Computed values

Formula  Symmetry  Case  Functional  Remark  Result
Sn2PtS6  -  neutral tin on the sulfur site (next to 3 Sn) in a sheet, 27-atom cell, chemical potentials of the pure elements  HSE06 hybrid DFT  -  formation energy 2.96 eV
MgYRh4Sb2  R-3m  (11-20) facet, 4.4 Å thick film  DFT (PBEsol)  -  work function 3.55 eV
NbV2Ga2  C2/m  -  vdW-DF-C09  doubtful: it includes the strain energy of another functional's geometry  formation energy -0.21 eV per atom
SbAs3Ag4Se8  R-3m  -  HSE06 hybrid DFT  doubtful: it includes the strain energy of another functional's geometry  energy of mixing from SbAgSe2 and AsAgSe2 in the R-3m structure 10.26 meV/atom